Simulation summary

Task: estimate the DFT-r2SCAN result for Pd5Ba7 (C2/m).
Answer: V/N 36.8 Å3/atom

Q: What does DFT-r2SCAN give for Mn2Mo (Fd-3m) (remark: With all its spins parallel, the crystal lies 190 meV per spin above this order in r2SCAN, which is far less than in the model. So its spins don't follow the model, and none of these values can be relied on)?
A: The ⟨μ_spin(Mn)⟩ including induced moments is 2.81 μ_B.

Task: estimate the DFT-r2SCAN result for Ni3CuGe (Cmcm).
Answer: mean Bader effective charge Q_B of Ni -0.07 e, mean Bader effective charge Q_B of Cu 0.06 e and mean Bader effective charge Q_B of Ge 0.14 e

Task: estimate the r²SCAN with spin–orbit coupling result for cubic double perovskite strontium zinc tungstate.
Answer: spin-orbit-induced spin splitting in the valence band 0.00 meV, spin-splitting parameter α of the valence band 0.00 eV Å, conduction-band spin splitting Δ_c 0.00 meV and coefficient α of the linear-in-k spin splitting in the conduction band 0.00 eV Å

Q: What does DFT-r2SCAN give for Na2Ba6Cr2Ru2O17 (P63/mmc)?
A: The dE_g/dP is -2.0 meV/GPa, the calculated band gap volume deformation potential is 0.16 eV, the calculated change in the smallest direct energy gap per unit volumetric strain is 0.14 eV, the d ln μ/d ln V of the magnetic moment μ is 0.29 and the bulk modulus (K) is 79.6 GPa.

Q: What does r²SCAN+U give for MoYCa2O6 (P21/c)?
A: The stiffness matrix element C11 is 233 GPa, the stiffness matrix element C12 is 124 GPa, the stiffness matrix element C13 is 87.8 GPa, the stiffness matrix element C22 is 268 GPa, the stiffness matrix element C23 is 87.0 GPa and the stiffness matrix element C33 is 252 GPa.

Q: What does DFT-r2SCAN give for Fe2Tl3S4 (Pnma)?
A: The distance between the nearest iron and sulfur atoms is 2.26 Å and the distance between the nearest thallium and sulfur atoms is 3.05 Å.

Task: estimate the DFT-r2SCAN result for Cu12Sb4S13 (I-43m).
Answer: magnetic moment 0.07 Bohr magnetons per atom

Task: estimate the DFT-r2SCAN result for Mg3AmP3 (P63/mmc).
Answer: Re ε_r at 633 nm wavelength 5.9 and optical dielectric constant (imaginary part, 633 nm) 3.5

Task: estimate the DFT-r2SCAN result for V2TiBaO8 (C2/m).
Answer: distance between the nearest vanadium and oxygen atoms 1.66 Å, distance between the nearest titanium and oxygen atoms 1.92 Å and distance between the nearest barium and oxygen atoms 2.74 Å

Task: estimate the DFT-r2SCAN result for Hf2CrPt (P4/mmm).
Answer: d ln μ/d ln V of the magnetic moment μ 4.09 and bulk modulus (K) 164 GPa

Q: What does DFT-r2SCAN give for Bi6AsO12 (R-3)?
A: The reflectivity for light of wavelength 450 nm is 20 %, the reflectivity for light of wavelength 550 nm is 18 %, the reflectivity for light of wavelength 633 nm is 15 % and the reflectivity for light of wavelength 650 nm is 15 %.

Q: What does DFT-r2SCAN give for Au2Ag3Ge (Imma)?
A: The enthalpy of formation is 0.07 eV per atom.

Task: estimate the DFT-r2SCAN result for Ca4Pd3Ag2 (C2/m).
Answer: V/N 22.8 Å3/atom

Task: estimate the r²SCAN+rVV10 result for BaLi2SiSe4 (I-42m).
Answer: distance between the nearest silicon and selenium atoms 2.28 Å, distance between the nearest lithium and selenium atoms 2.63 Å and distance between the nearest barium and selenium atoms 3.30 Å

Task: estimate the r²SCAN+rVV10 result for C10H16ClNO (P21).
Answer: conduction-band effective mass 2.40 m_0